First-principles data

Crystal	Space group	System	Theory	Remark	Result
monoclinic ZrO₂	P2₁/c, monoclinic	point defect Wᵢ	DFT-HSE06	a lower state may be missing; spin-orbit coupling matters here, and is left out; less sure for a partly filled d or f shell; an unsure finite-size correction; the host's gap may be too narrow; this method missed its lab check	transition level above valence band (+6/+5) 1.17 eV; transition level below conduction band (+6/+5) 4.10 eV
Co substituting for Al at the (211) twin boundary in θ-CuAl2	-	number of solute atoms per unit GB area = 1.36 nm⁻²	r²SCAN + Landauer transport	this method missed its lab check on pure metals' clean boundaries; may include another fault beside the boundary; what a magnetic solute adds depends strongly on the functional; the functionals differ on the solute's moment; may not be converged	specific resistance added to the clean boundary's 0.159 fΩ m²; specific resistance 1.07 fΩ m²; mean electron reflection probability 50.5 %; Landauer conductance per area 0.4709 ×10¹⁵ S/m²
a Si dangling bond (backed by two Si and one O) near the interface of Al2O3 on Si(001)	-	0.6 Å into the Si from interface 1, the upper (001) face of Si against Al2O3, total charge +1, reaction: Si-H + H in a bond of the channel → bare Si + H2	HSE06 + transition-state theory with a kT/h prefactor	one path at one site in one model; an end point may not be fully relaxed; more than one step, with one saddle converged; this method missed its lab check	log10 of the zero-point-corrected forward rate per second (at 125 °C) 2.5; log10 of the zero-point-corrected forward rate per second (at 400 °C) 7.0
the gas-phase dissociative electron attachment e⁻ + SH(OEt) → S(OEt) + H⁻	-	-	B2GP-PLYP-D3(BJ)//ωB97X-D3(BJ)	not checked against measurements	thermochemical threshold energy at 0 K 2.63 eV